Simulation summary

amorphous InGaZnO4 (cooled at 3 K/ps), Ga atom (bonded to 4 O at 1.83 to 1.86 Å), defect-free, quenched sample 5 by HSE06 on r2SCAN geometries (remark: such values missed their lab check; a learned potential made the glass; the sign means little, as η is near 1) → ⁷¹Ga QCC (C_Q) -10.8 MHz